Calculations on a rutile cell of 8 TiO₂ formula units in which 2 Al and 2 Ta occupy Ti sites (lowest arrangement found, stress-free, space group Imma) with r²SCAN+rVV10 (remark: not checked against measurements) yield a maximum displacement of oxygen atoms from their ideal sites of 0.07 Å.

Calculations on perovskite (SrTiO₃)_4 containing 1 substitutional Zr at Ti positions (epitaxial (110) film, +2% in-plane biaxial strain, P1 symmetry) with r²SCAN+rVV10 (remark: not checked against measurements; for one orientation of the dopants) yield a maximum displacement of oxygen atoms from their ideal sites of 0.38 Å.